| compound | space group | functional | VBM-referenced Fermi energy at the hole-doping limit [eV] | upper limit of the Fermi level under n-type doping, measured down from the CBM [eV] |
|---|---|---|---|---|
| Rb2ZnSe2 | Ibam | the study of doping limits (r²SCAN+rVV10, against HSE06's band edges) | -0.08 | 0.38 |